Computed values

With PW91, we obtain for orthorhombic titania (space group Pca2_1, no. 29) (at p = 7.5 GPa) (remark: doubtful: it includes the strain energy of another functional's geometry) a ΔH relative to P21/c of 39.56 meV/atom.